amorphous InGaZnO4 quenched at 270 K/ps, O atom (neighbours Ga at 1.82 Å (which has 4 O), In at 2.11 Å (5 O), In at 2.12 Å (4 O); 2.46 Å from the defect) at an O vacancy holding one H (charge 0; as H on metal; the missing O was bonded to 1 In, 1 Ga and 1 Zn; nearest metals Zn at 1.7 Å, In at 2.1 Å, Ga at 2.5 Å, Zn at 3.2 Å and Zn at 3.5 Å); HSE06 on r²SCAN geometries (remark: a learned potential made the glass; this form is never the stable one in HSE06); integrated s spin density within the atom's PAW sphere 0.005 electrons; p-orbital spin population in the atom's PAW sphere 0.053 electrons